First-principles data

a SrHfO₃-based perovskite alloy with 1 Mg on the Hf sublattice and 2 La on the Sr sublattice per 8 formula units (stress-free P1 cell, most stable ordering found, pseudocubic frame with a ≤ b ≤ c) was studied in r2SCAN+rVV10 (remark: this method missed its lab check), where its b-axis soft-mode frequency equals 235 cm⁻¹, its soft-mode wavenumber along c equals 149 cm⁻¹, its soft-mode fraction of the ionic dielectric constant along a equals 0.18, its soft-mode fraction of the ionic dielectric constant along b equals 0.13 and its relative contribution of the soft mode to the lattice dielectric constant along c equals 0.14.